DFT results

According to RPBE, Rh(111) at 120 °C and 100 Pa (remark: counted from water less hydrogen) has an energy of oxygen in the adsorbed state of 0.67 eV.

At the RPBE level, Au3Ag-covered Ir(111) at P = 1000 Pa and T = 200 °C (remark: counted from water less hydrogen) shows an energy of oxygen in the adsorbed state of 2.67 eV.

At the PBE level, Cu(111) at +2% strain, 100 °C, 10000 Pa (remark: counted from water less hydrogen) shows an energy of oxygen in the adsorbed state of 0.88 eV.

At the PBE level, Rh on Ru(0001) at 290 °C and 10000 Pa with +1.5% applied strain (remark: counted from water less hydrogen) shows an energy of oxygen in the adsorbed state of 0.61 eV.